First-principles data

[PET-MAD-S 1.6 (machine-learned potential)] HfZr4V2N7 in Cm, +1% biaxial strain in the (001) plane: energy relative to the unstrained cell = 3.091 meV/atom, mean in-plane stress, positive in tension = 4.378 GPa
[PBE] GaAlO3 in No. 155, +1.2% uniaxial strain along [0001]: energy relative to the unstrained cell = 1.302 meV/atom, uniaxial stress, positive in tension = 3.972 GPa
[Stillinger-Weber (force field)] HgZn3S2Se2 in No. 8, -0.75% uniaxial strain along [100]: energy relative to the unstrained cell = 0.328 meV/atom, uniaxial stress, positive in tension = -0.625 GPa
[MACE-MPA-0 (machine-learned potential)] NaLiNb2O6 in R3, -1.6% uniaxial strain along [0001]: energy relative to the unstrained cell = 1.433 meV/atom, uniaxial stress, positive in tension = -2.401 GPa
[PET-OMAD-S (machine-learned potential)] PtCuSn2 in P-3m1, -1.6% biaxial strain in the (0001) plane: energy relative to the unstrained cell = 5.492 meV/atom, mean in-plane stress, positive in tension = -2.793 GPa
[PBE+D3(BJ)] NbW3Se8 in No. 44, +4.5% shear strain between [001] and [010]: energy relative to the unstrained cell = 2.481 meV/atom, shear stress = 0.787 GPa
[r²SCAN] W2NbCrN4 in No. 156, -1% biaxial strain in the (0001) plane (remark: doubtful): energy relative to the unstrained cell = 4.668 meV/atom
[PBE] SnGeSi4N8 in No. 6, +3% biaxial strain in the (001) plane (remark: doubtful): energy relative to the unstrained cell = 20.90 meV/atom
[PBEsol] GaAlN2 in No. 156, +2% uniaxial strain along [0001]: energy relative to the unstrained cell = 4.603 meV/atom, uniaxial stress, positive in tension = 6.915 GPa
[PET-MAD-S 1.6+D3(BJ) (machine-learned potential)] tetrarooseveltite (BiAsO4), +2% biaxial strain in the (001) plane, other dimensions held: energy relative to the unstrained cell = 10.63 meV/atom, mean in-plane stress, positive in tension = 6.527 GPa
[PBE+D3] Cu2CdSnO4 in No. 12, -3.6% biaxial strain in the (100) plane, other dimensions held: energy relative to the unstrained cell = 25.44 meV/atom, mean in-plane stress, positive in tension = -8.521 GPa
[PET-OMAD-S (machine-learned potential)] GaAlP2 in No. 160, +2.4% biaxial strain in the (0001) plane: energy relative to the unstrained cell = 12.41 meV/atom, mean in-plane stress, positive in tension = 3.957 GPa
[PET-OMAD-S (machine-learned potential)] BaMgC2O6 in No. 166, +2.25% biaxial strain in the (10-10) plane, other dimensions held: energy relative to the unstrained cell = 6.340 meV/atom, mean in-plane stress, positive in tension = 3.526 GPa
[revPBE] GeSi11 in No. 115, +3.6% biaxial strain in the (001) plane: energy relative to the unstrained cell = 25.55 meV/atom, mean in-plane stress, positive in tension = 5.172 GPa
[r²SCAN] Ga3P2Sb in P3m1, -2% biaxial strain in the (0001) plane: energy relative to the unstrained cell = 10.23 meV/atom, mean in-plane stress, positive in tension = -3.585 GPa
[r²SCAN+rVV10] demicheleite-(Br) (BiSBr), +3.6% uniaxial strain along [010], other dimensions held: energy relative to the unstrained cell = 6.911 meV/atom, uniaxial stress, positive in tension = 2.234 GPa
[MACE-MPA-0 (machine-learned potential)] Hf5NbC6 in C2/m, -2% biaxial strain in the (001) plane: energy relative to the unstrained cell = 19.66 meV/atom, mean in-plane stress, positive in tension = -13.04 GPa
[PBE] Li2ZnSnS4 in No. 121, +1.5% uniaxial strain along [100]: energy relative to the unstrained cell = 0.479 meV/atom, uniaxial stress, positive in tension = 0.476 GPa
[rigid-ion Morse (force field)] forsterite (Mg2SiO4), -0.75% uniaxial strain along [100]: energy relative to the unstrained cell = 0.267 meV/atom, uniaxial stress, positive in tension = -1.107 GPa
[WC] Mg3ZnO4 in No. 47, -1% uniaxial strain along [100]: energy relative to the unstrained cell = 0.855 meV/atom, uniaxial stress, positive in tension = -3.010 GPa
[Tersoff (force field)] Ge3Si in No. 156, +2.4% biaxial strain in the (0001) plane, other dimensions held: energy relative to the unstrained cell = 15.57 meV/atom, mean in-plane stress, positive in tension = 4.474 GPa
[PET-OMAD-S (machine-learned potential)] HfZr2CN2 in No. 156, -3% biaxial strain in the (11-20) plane, other dimensions held: energy relative to the unstrained cell = 40.96 meV/atom, mean in-plane stress, positive in tension = -19.76 GPa
[PBE] L21 AuCuZn2, +1% uniaxial strain along [111] (remark: doubtful): energy relative to the unstrained cell = -0.016 meV/atom, uniaxial stress, positive in tension = 0.650 GPa
[PET-OMAD-S+D3(BJ) (machine-learned potential)] BiSbSeTe2 in No. 6, +3% shear strain between [010] and [100]: energy relative to the unstrained cell = 1.890 meV/atom, shear stress = 0.693 GPa
[PBE] ZrSnS4, two-dimensional structure, +1% uniaxial strain in its plane, at right angles to a shortest lattice vector: energy relative to the unstrained cell = 0.603 meV/atom, uniaxial stress, positive in tension = 0.525 N/m
[PET-OMat-S (machine-learned potential)] Pt3NiGe2Si2 in No. 6, +1.2% biaxial strain in the (001) plane: energy relative to the unstrained cell = 2.983 meV/atom, mean in-plane stress, positive in tension = 2.543 GPa
[LDA] Sn2SSe3 in No. 156, +1% biaxial strain in the (0001) plane: energy relative to the unstrained cell = 1.536 meV/atom, mean in-plane stress, positive in tension = 0.993 GPa
[CHGNet 0.3.0 (machine-learned potential)] In3GaN4 in No. 156, +2.4% biaxial strain in the (10-10) plane: energy relative to the unstrained cell = 8.142 meV/atom, mean in-plane stress, positive in tension = 3.613 GPa
[SevenNet-l3i5 (machine-learned potential)] MgZn3SnO6 in No. 160, -1% uniaxial strain along [1-100]: energy relative to the unstrained cell = 0.452 meV/atom, uniaxial stress, positive in tension = -1.169 GPa
[rigid-ion Morse (force field)] Mg2ZnO3 in No. 164, -1.6% uniaxial strain along [0001]: energy relative to the unstrained cell = 2.051 meV/atom, uniaxial stress, positive in tension = -4.345 GPa
[rev-vdW-DF2] GeSb2Te4 in No. 160, +1.5% biaxial strain in the (0001) plane: energy relative to the unstrained cell = 2.721 meV/atom, mean in-plane stress, positive in tension = 0.965 GPa
[MACE-MPA-0 (machine-learned potential)] Ga2AlN3 in Cmc21, -2.4% biaxial strain in the (001) plane, other dimensions held: energy relative to the unstrained cell = 18.43 meV/atom, mean in-plane stress, positive in tension = -11.56 GPa